Computed values

PBEsol gives a (110)-oriented Rb₂SiF₆ surface (space group Fm3̄m) (12.2 Å slab) a conduction band minimum below the vacuum level of 1.34 eV. HSE06@PBE gives a (100)-oriented t-HfO₂ surface (3.6 Å slab) a conduction band minimum below the vacuum level of 1.60 eV. Experimentally, HfO2 (phase not stated) has an electron affinity of 2.7 eV. rVV10 predicts that the (10-10) surface of wurtzite CdSe (space group P63mc) (3.7 Å film) has a conduction band minimum below the vacuum level of 3.92 eV. In the lab, CdSe (P63mc) shows an electron affinity of 4.95 eV (approximate value). PBEsol+D3(BJ) gives a two-dimensional crystal of 4H-SnS₂ (1-layer) a conduction band minimum below the vacuum level of 5.32 eV. Measurements on SnS2 (P-3m1) find an electron affinity of 4.24 eV.